MACE-MPA-0 (machine-learned potential) gives orthorhombic ordered Ge<sub>0.5</sub>Si<sub>0.5</sub>O<sub>2</sub> (space group Cmmm) (pressure: 6 GPa) an average volume per atom of 8.7 Å³/atom.